Computed values

Q: What does DFT (r2SCAN) give for Cs3Sr(BO3)2 (P-3m1)?
A: The absorption cross section per unit volume of a small sphere in water from 400 to 700 nm is 0.03 μm²/μm³ and the absorption cross section per unit volume of a small sphere in water from 700 to 1350 nm is 6.2 μm²/μm³.

Q: What does r²SCAN+rVV10 give for Sr2Au2Bi (P4/mbm)?
A: The absorption cross section per unit volume of a small sphere in water from 400 to 700 nm is 26 μm²/μm³ and the absorption cross section per unit volume of a small sphere in water from 700 to 1350 nm is 6.2 μm²/μm³.

Q: What does DFT (r2SCAN) give for AuGa (Cmcm)?
A: The absorption cross section per unit volume of a small sphere in water from 400 to 700 nm is 12 μm²/μm³ and the absorption cross section per unit volume of a small sphere in water from 700 to 1350 nm is 5.6 μm²/μm³.

Q: What does DFT (r2SCAN) give for La3In4 (Cmcm)?
A: The absorption cross section per unit volume of a small sphere in water from 400 to 700 nm is 19 μm²/μm³ and the absorption cross section per unit volume of a small sphere in water from 700 to 1350 nm is 6.0 μm²/μm³.

Task: estimate the DFT (r2SCAN) result for La2MgSi3 (Fmmm).
Answer: absorption cross section per unit volume of a small sphere in water from 400 to 700 nm 16 μm²/μm³ and absorption cross section per unit volume of a small sphere in water from 700 to 1350 nm 6.7 μm²/μm³

Q: What does DFT (r2SCAN) give for RhPd3Cu12 (P4/mmm)?
A: The absorption cross section per unit volume of a small sphere in water from 400 to 700 nm is 19 μm²/μm³ and the absorption cross section per unit volume of a small sphere in water from 700 to 1350 nm is 5.0 μm²/μm³.

Task: estimate the r²SCAN+rVV10 result for Ba2InSbAs (P21/m).
Answer: absorption cross section per unit volume of a small sphere in water from 400 to 700 nm 11 μm²/μm³ and absorption cross section per unit volume of a small sphere in water from 700 to 1350 nm 3.8 μm²/μm³

Q: What does DFT (r2SCAN) give for TbB4 (P4/mbm)?
A: The absorption cross section per unit volume of a small sphere in water from 400 to 700 nm is 20 μm²/μm³ and the absorption cross section per unit volume of a small sphere in water from 700 to 1350 nm is 8.5 μm²/μm³.

Task: estimate the DFT (r2SCAN) result for Ni2AuZn4 (I4/mmm).
Answer: absorption cross section per unit volume of a small sphere in water from 400 to 700 nm 18 μm²/μm³ and absorption cross section per unit volume of a small sphere in water from 700 to 1350 nm 4.0 μm²/μm³

Q: What does DFT (r2SCAN) give for LaIrAl3 (I4mm)?
A: The absorption cross section per unit volume of a small sphere in water from 400 to 700 nm is 21 μm²/μm³ and the absorption cross section per unit volume of a small sphere in water from 700 to 1350 nm is 5.3 μm²/μm³.

Q: What does DFT (r2SCAN) give for Pd2SnSb (P-6m2)?
A: The absorption cross section per unit volume of a small sphere in water from 400 to 700 nm is 20 μm²/μm³ and the absorption cross section per unit volume of a small sphere in water from 700 to 1350 nm is 5.1 μm²/μm³.

Q: What does DFT (r2SCAN) give for Y6C2PTe3 (C2/m)?
A: The absorption cross section per unit volume of a small sphere in water from 400 to 700 nm is 10 μm²/μm³ and the absorption cross section per unit volume of a small sphere in water from 700 to 1350 nm is 1.9 μm²/μm³.

Q: What does DFT (r2SCAN) give for Ca2AgSn5 (I-42m)?
A: The absorption cross section per unit volume of a small sphere in water from 400 to 700 nm is 12 μm²/μm³ and the absorption cross section per unit volume of a small sphere in water from 700 to 1350 nm is 2.7 μm²/μm³.

Task: estimate the DFT (r2SCAN) result for Y3Ni2In3 (P-62m).
Answer: absorption cross section per unit volume of a small sphere in water from 400 to 700 nm 19 μm²/μm³ and absorption cross section per unit volume of a small sphere in water from 700 to 1350 nm 5.3 μm²/μm³

Q: What does DFT (r2SCAN) give for BaNiPdGa (R3m)?
A: The absorption cross section per unit volume of a small sphere in water from 400 to 700 nm is 25 μm²/μm³ and the absorption cross section per unit volume of a small sphere in water from 700 to 1350 nm is 7.1 μm²/μm³.

Q: What does DFT (r2SCAN) give for MgAg2Ga (P4/mmm)?
A: The absorption cross section per unit volume of a small sphere in water from 400 to 700 nm is 16 μm²/μm³ and the absorption cross section per unit volume of a small sphere in water from 700 to 1350 nm is 1.8 μm²/μm³.

Q: What does DFT (r2SCAN) give for Ag3Ga8Al2 (C2/m)?
A: The absorption cross section per unit volume of a small sphere in water from 400 to 700 nm is 7.0 μm²/μm³ and the absorption cross section per unit volume of a small sphere in water from 700 to 1350 nm is 2.1 μm²/μm³.

Q: What does DFT (r2SCAN) give for Fe5Co3 (Im-3m)?
A: The absorption cross section per unit volume of a small sphere in water from 400 to 700 nm is 13 μm²/μm³ and the absorption cross section per unit volume of a small sphere in water from 700 to 1350 nm is 5.6 μm²/μm³.

Q: What does DFT (r2SCAN) give for CaRu2GeC (Cmcm)?
A: The absorption cross section per unit volume of a small sphere in water from 400 to 700 nm is 18 μm²/μm³ and the absorption cross section per unit volume of a small sphere in water from 700 to 1350 nm is 7.1 μm²/μm³.

Task: estimate the DFT (r2SCAN) result for PrAuSn (P63mc).
Answer: absorption cross section per unit volume of a small sphere in water from 400 to 700 nm 14 μm²/μm³ and absorption cross section per unit volume of a small sphere in water from 700 to 1350 nm 2.2 μm²/μm³

Q: What does r²SCAN+rVV10 give for SrCa2Zn2Si2 (R-3m)?
A: The absorption cross section per unit volume of a small sphere in water from 400 to 700 nm is 19 μm²/μm³ and the absorption cross section per unit volume of a small sphere in water from 700 to 1350 nm is 6.9 μm²/μm³.

Q: What does DFT (r2SCAN) give for Ni5Al2Ge (I4/mmm)?
A: The absorption cross section per unit volume of a small sphere in water from 400 to 700 nm is 22 μm²/μm³ and the absorption cross section per unit volume of a small sphere in water from 700 to 1350 nm is 4.8 μm²/μm³.

Q: What does DFT (r2SCAN) give for HfTi2Ag (P4/mmm)?
A: The absorption cross section per unit volume of a small sphere in water from 400 to 700 nm is 17 μm²/μm³ and the absorption cross section per unit volume of a small sphere in water from 700 to 1350 nm is 3.7 μm²/μm³.

Q: What does DFT (r2SCAN) give for PdGaAl (I4mm)?
A: The absorption cross section per unit volume of a small sphere in water from 400 to 700 nm is 14 μm²/μm³ and the absorption cross section per unit volume of a small sphere in water from 700 to 1350 nm is 3.9 μm²/μm³.

Task: estimate the DFT (r2SCAN) result for La4Co2Ni (I-42d).
Answer: absorption cross section per unit volume of a small sphere in water from 400 to 700 nm 13 μm²/μm³ and absorption cross section per unit volume of a small sphere in water from 700 to 1350 nm 3.2 μm²/μm³

Q: What does r²SCAN+rVV10 give for AgNbTe2 (Cm)?
A: The absorption cross section per unit volume of a small sphere in water from 400 to 700 nm is 9.5 μm²/μm³ and the absorption cross section per unit volume of a small sphere in water from 700 to 1350 nm is 4.1 μm²/μm³.

Task: estimate the DFT (r2SCAN) result for Nb3Rh4Pd (Pmma).
Answer: absorption cross section per unit volume of a small sphere in water from 400 to 700 nm 9.0 μm²/μm³ and absorption cross section per unit volume of a small sphere in water from 700 to 1350 nm 3.1 μm²/μm³

Q: What does DFT (r2SCAN) give for ZnAl2 (Pnma)?
A: The absorption cross section per unit volume of a small sphere in water from 400 to 700 nm is 3.8 μm²/μm³ and the absorption cross section per unit volume of a small sphere in water from 700 to 1350 nm is 1.3 μm²/μm³.

Q: What does DFT (r2SCAN) give for La2Cu15Al2 (R-3m)?
A: The absorption cross section per unit volume of a small sphere in water from 400 to 700 nm is 22 μm²/μm³ and the absorption cross section per unit volume of a small sphere in water from 700 to 1350 nm is 3.1 μm²/μm³.

Q: What does DFT (r2SCAN) give for La6Ir4Pd (I-42m)?
A: The absorption cross section per unit volume of a small sphere in water from 400 to 700 nm is 12 μm²/μm³ and the absorption cross section per unit volume of a small sphere in water from 700 to 1350 nm is 6.0 μm²/μm³.

Q: What does DFT (r2SCAN) give for Hf2Cu2Zn (P4/mbm)?
A: The absorption cross section per unit volume of a small sphere in water from 400 to 700 nm is 16 μm²/μm³ and the absorption cross section per unit volume of a small sphere in water from 700 to 1350 nm is 5.1 μm²/μm³.

Task: estimate the DFT (r2SCAN) result for ZrTiZnN (Cmcm).
Answer: absorption cross section per unit volume of a small sphere in water from 400 to 700 nm 16 μm²/μm³ and absorption cross section per unit volume of a small sphere in water from 700 to 1350 nm 5.2 μm²/μm³